Simulation summary

Crystal & Space group & System & Functional & Result \\
\hline
B2 zirconium cobalt & - & (1 1 1) surface plane, top layer a half-occupied layer of Co, then Zr & r²SCAN & out-of-plane displacement of outer cobalt atoms (positive away from the slab centre) -0.54 Å \\
orthorhombic Al$_2$HfO$_5$ & Cmcm & (0 1 0) surface plane, top layer 2 O, then 2 Al & r²SCAN & out-of-plane displacement of outer oxygen atoms (positive away from the slab centre) 0.02 Å \\
orthorhombic Rb$_2$AgCl$_3$ & Pnma & (1 0 0) surface plane, top layer Rb, then Cl & r²SCAN+rVV10 & out-of-plane displacement of outer rubidium atoms (positive away from the slab centre) -0.27 Å \\
monoclinic CaGe$_4$O$_9$ & C2 & (1 0 0) surface plane, top layer O, then Ge (out of GeO), O (out of GeO) and O & r²SCAN & out-of-plane displacement of outer oxygen atoms (positive away from the slab centre) -0.73 Å \\
orthorhombic Zr$_4$CN & Imma & (0 1 1) surface plane, top layer a half-occupied layer of N, then 4 Zr & r²SCAN & out-of-plane displacement of outer nitrogen atoms (positive away from the slab centre) -0.30 Å \\
MgHf2Pt2 & P4/mbm & (110) surface, ending in half a plane of Mg over Hf & r²SCAN & out-of-plane displacement of outer magnesium atoms (positive away from the slab centre) -0.10 Å \\
tetragonal W$_2$Ga$_5$ & P4/mbm & (2 0 1) surface plane, top layer a half-occupied layer of Ga, then WGa & r²SCAN & out-of-plane displacement of outer gallium atoms (positive away from the slab centre) -0.04 Å \\
rhombohedral Ba$_2$TeSe & R$\bar{3}$m & (10$\bar{1}$1) surface plane, top layer a half-occupied layer of Se, then Ba & r²SCAN+rVV10 & out-of-plane displacement of outer selenium atoms (positive away from the slab centre) -0.29 Å \\
monoclinic Sc$_5$SbTe$_5$ & C2/m & (0 1 0) surface plane, top layer Sc$_5$SbTe$_5$, then Sc$_5$SbTe$_5$ & r²SCAN+rVV10 & out-of-plane displacement of outer antimony atoms (positive away from the slab centre) 0.16 Å; out-of-plane displacement of outer scandium atoms (positive away from the slab centre) -0.24 Å \\
rhombohedral BaGeF$_6$ (barium fluorogermanate) & R$\bar{3}$m & (11$\bar{2}$0) surface plane, top layer 2 F, then BaGeF$_2$ & r²SCAN & out-of-plane displacement of outer fluorine atoms (positive away from the slab centre) 0.01 Å \\
tetragonal Ce1 P2 Ru2(101) surface & I4/mmm & outermost layer P, subsurface Ru & r²SCAN & out-of-plane displacement of outer phosphorus atoms (positive away from the slab centre) 0.04 Å \\
La2Rh3Ir & R-3m & (0001) surface, ending in half a plane of Ir over La & r²SCAN & out-of-plane displacement of outer iridium atoms (positive away from the slab centre) -0.12 Å \\
triclinic KSb$_2$Se$_4$ & P$\bar{1}$ & (0 0 1) surface plane, top layer Sb, then Se & r²SCAN+rVV10 & out-of-plane displacement of outer antimony atoms (positive away from the slab centre) -0.29 Å \\
marcasite-type ruthenium dinitride & - & (1 0 1) surface plane, top layer N, then Ru & r²SCAN & out-of-plane displacement of outer nitrogen atoms (positive away from the slab centre) -0.12 Å \\
anatase titanium(IV) oxide & I4$_1$/amd & (0 0 1) surface plane, top layer O, then Ti & r²SCAN & out-of-plane displacement of outer oxygen atoms (positive away from the slab centre) 0.09 Å \\
monoclinic Ba$_2$CrO$_5$ & C2/m & (0 0 1) surface plane, top layer O, then CrO & r²SCAN & out-of-plane displacement of outer oxygen atoms (positive away from the slab centre) -0.31 Å \\
orthorhombic germanium(II) sulfide & Pnma & (1 0 0) surface plane, top layer Ge, then S & r²SCAN+rVV10 & out-of-plane displacement of outer germanium atoms (positive away from the slab centre) -0.04 Å \\
rhombohedral CsAuF$_6$ (cesium hexafluoroaurate(V)) & R$\bar{3}$ & (11$\bar{2}$0) surface plane, top layer F, then F and F & r²SCAN & out-of-plane displacement of outer fluorine atoms (positive away from the slab centre) -0.03 Å \\
BaCaV2O7 & Pnma & (100) surface, ending in O over Ba & r²SCAN & out-of-plane displacement of outer oxygen atoms (positive away from the slab centre) 0.06 Å \\
orthorhombic MnSn$_3$ & Cmce & (1 0 0) surface plane, top layer 2 Sn, then Mn & r²SCAN & out-of-plane displacement of outer tin atoms (positive away from the slab centre) -0.05 Å \\
tetragonal YVO$_4$ (yttrium vanadate) & I4$_1$/amd & (1 1 0) surface plane, top layer 2 O, then YV & r²SCAN & out-of-plane displacement of outer oxygen atoms (positive away from the slab centre) 0.04 Å \\
orthorhombic NiGeO$_3$ & Pmma & (0 0 1) surface plane, top layer O, then Ge and 2 O & r²SCAN+U & out-of-plane displacement of outer oxygen atoms (positive away from the slab centre) -0.09 Å \\
orthorhombic Mo$_2$N (dimolybdenum nitride) & Pmmn & (0 1 0) surface plane, top layer Mo$_2$N, then Mo$_2$N & r²SCAN & out-of-plane displacement of outer molybdenum atoms (positive away from the slab centre) -0.10 Å; out-of-plane displacement of outer nitrogen atoms (positive away from the slab centre) 0.10 Å \\
orthorhombic CuScSnSeS$_2$ & Cmcm & (0 1 0) surface plane, top layer Sn, then 2 S & r²SCAN & out-of-plane displacement of outer tin atoms (positive away from the slab centre) -0.39 Å \\
SrS3 & P-421m & (001) surface, ending in 2 S over S & r²SCAN & out-of-plane displacement of outer sulfur atoms (positive away from the slab centre) -0.11 Å \\
trigonal Zr$_{10}$Al$_6$O & P$\bar{3}$1m & (10$\bar{1}$0) surface plane, top layer 2 Al, then 2 Zr & r²SCAN & out-of-plane displacement of outer aluminum atoms (positive away from the slab centre) -0.02 Å \\
ScAsS & Pnma & (102) surface, ending in As over S & r²SCAN & out-of-plane displacement of outer arsenic atoms (positive away from the slab centre) 0.14 Å \\
monoclinic IrSbP & P2$_1$/c & (0 1 0) surface plane, top layer P, then Sb & r²SCAN & out-of-plane displacement of outer phosphorus atoms (positive away from the slab centre) 0.00 Å \\
CaHf2Rh3 & P4/mmm & (100) surface, ending in half a plane of Rh over CaHf2 & r²SCAN & out-of-plane displacement of outer rhodium atoms (positive away from the slab centre) -0.34 Å \\
orthorhombic MoCoB & Pnma & (2 1 0) surface plane, top layer B, then Mo & r²SCAN & out-of-plane displacement of outer boron atoms (positive away from the slab centre) -0.13 Å \\
triclinic YAg$_2$CuF$_8$ & P$\bar{1}$ & (1 1 0) surface plane, top layer F, then F and 2 F & r²SCAN & out-of-plane displacement of outer fluorine atoms (positive away from the slab centre) 0.00 Å \\
hexagonal Mo$_9$Se$_{11}$ & P6$_3$/m & (10$\bar{1}$0) surface plane, top layer Se, then 2 Se & r²SCAN & out-of-plane displacement of outer selenium atoms (positive away from the slab centre) -0.05 Å \\